Q: What does r²SCAN give for La3Zn2Ge4 (C2/m)?
A: The reflectivity for light of wavelength 450 nm is 52 %, the reflectivity for light of wavelength 550 nm is 50 %, the reflectivity for light of wavelength 633 nm is 51 % and the reflectivity for light of wavelength 650 nm is 52 %.

Task: estimate the r²SCAN result for orthorhombic EuAl₃CmO₇ (Cmm2, no. 35).
Answer: free-carrier plasma frequency 0.37 eV, root-mean-square Fermi velocity 1.46 ×10⁵ m/s, lowest plasma frequency ωp 0.36 eV, maximum plasma frequency 0.38 eV, product of bulk resistivity and mean free path (ρ0λ) along the optimal axis 948 ×10⁻¹⁶ Ω m² and transport spin polarization Pt 34 %

Q: What does r2SCAN + SOC give for cubic Fr₂CaSnCl₆ (Fm-3m, no. 225)?
A: The spin-splitting energy ΔE (VB) is 0.00 meV, the k-linear spin-splitting coefficient of the valence band is 0.00 eV Å, the conduction-band spin splitting is 0.00 meV and the linear spin-splitting coefficient of the conduction band is 0.00 eV Å.

Task: estimate the HSE06 result for tetragonal HfNi₅Si (P4/mmm, no. 123).
Answer: calculated energy band gap 0.00 eV